Relaxed structures from a DFT study of Si on La's site next to a vacancy of La in La2O3 (P-3m1)

They can include metastable forms, forms that only their symmetry keeps from distorting, and reference structures, such as a clean host or a free molecule. Many lattices were held, and may come from another functional. Learned potentials proposed many of the starting structures, and made any amorphous part.

A supercell with the defect (46 La, 72 O and 1 Si atoms, charge -1, net moment 1 μB), relaxed in HSE06:
119
Lattice="0 13.6321 0 11.8057 -6.816 0 0 -6.816 -12.254" pbc="T T T"
O 9.783 -10.282 -12.171
O 7.916 -6.834 -12.188
O 4.269 -6.736 -12.165
O 3.837 0.438 -12.152
O 6.217 -3.606 -12.13
O 11.53 -0.107 -12.067
O 1.521 -3.132 -11.899
La 11.699 -11.466 -10.793
La 9.819 -8.016 -10.792
La 5.899 -7.875 -10.754
La 3.987 -4.532 -10.818
La 5.95 -1.174 -10.756
La 2.066 -0.994 -10.753
La 1.931 5.776 -10.848
La 7.918 -4.573 -10.716
La 9.851 -1.187 -10.721
La 0.046 2.266 -10.71
La 3.935 2.314 -10.703
La 7.817 2.281 -10.745
O 1.984 -5.623 -10.187
O 0.078 -2.269 -10.184
O 7.853 -9.109 -10.1
O 9.948 -5.756 -10.089
O 3.968 -2.243 -10.148
O 9.71 1.078 -10.058
O 0.032 4.511 -10.09
O 3.894 4.637 -10.13
O 5.91 -5.645 -9.996
O 7.882 -2.299 -10.009
O 5.895 1.104 -10.047
O 1.955 1.22 -9.96
O 11.74 -11.369 -8.352
O 9.837 -8.045 -8.402
O 3.935 -4.49 -8.369
O 1.932 5.799 -8.428
O 5.953 -1.185 -8.318
O 2.003 -1.09 -8.263
O 7.854 2.277 -8.291
O 5.904 -7.932 -8.244
O 7.938 -4.578 -8.21
O 9.852 -1.142 -8.239
O 0 2.273 -8.193
O 3.925 2.317 -8.188
La 5.887 -5.628 -7.663
La 0.032 -2.252 -7.678
La 3.972 -2.232 -7.659
La 5.893 1.091 -7.656
La 7.872 4.519 -7.693
La 0.047 4.568 -7.667
La 3.861 4.626 -7.734
La 1.965 8.039 -7.743
La 9.895 -5.791 -7.649
La 7.896 -2.303 -7.628
La 9.8 1.135 -7.644
La 1.967 1.152 -7.523
O 11.587 -7.025 -6.265
O 1.988 3.771 -6.262
O 4.178 -0.054 -6.216
O 3.878 6.909 -6.19
O 7.873 -6.922 -6.098
O 5.904 -3.456 -6.117
O 1.945 -3.426 -6.136
O 7.851 0.032 -6.064
O 5.911 3.398 -6.051
O 9.752 3.393 -6.071
O 0.068 6.861 -6.109
O 9.894 -3.344 -5.964
O 1.961 1.198 -4.793
La 5.984 5.709 -4.809
La 1.942 5.794 -4.796
La 3.973 2.309 -4.737
La 9.801 -8.001 -4.609
La 3.946 -4.521 -4.619
La 7.876 -4.547 -4.578
La 1.947 -1.139 -4.55
La 5.918 -1.096 -4.602
La 9.848 -1.149 -4.569
La 7.847 2.27 -4.601
La 0 9.089 -4.586
La 11.747 -4.458 -4.548
O 3.949 4.64 -4.139
O 9.828 -5.719 -3.988
O 3.959 -2.236 -4.006
O 11.78 4.542 -3.965
O 7.884 -2.284 -3.928
O 9.844 1.124 -3.942
O 5.782 1.183 -3.913
O 7.752 4.569 -3.881
O 0.107 4.675 -3.915
O 1.974 7.947 -3.894
O 5.911 7.874 -3.948
Si 3.978 4.618 -2.457
O 11.616 -4.406 -2.252
O 7.846 -4.581 -2.164
O 1.969 -1.25 -2.238
O 5.93 -1.084 -2.174
O 7.865 2.224 -2.213
O 11.796 2.298 -2.169
O 4.097 3.014 -2.181
O 9.784 5.64 -2.167
O 3.973 9.168 -2.245
O 9.879 -1.164 -2.104
O 2.556 5.364 -2.098
O 5.354 5.464 -2.123
La 9.867 -5.702 -1.555
La 3.929 -2.195 -1.556
La 7.853 -2.288 -1.514
La 9.846 1.15 -1.52
La 5.804 1.256 -1.5
La 0.112 4.534 -1.542
La 7.791 4.48 -1.477
La 5.816 7.93 -1.493
La 2.036 8.011 -1.473
La 0.011 11.4 -1.539
O 7.617 6.656 -0.115
O 0.24 6.849 -0.11
O 9.742 3.368 -0.004
O 1.973 10.171 -0.04
O 5.928 10.158 -0.023
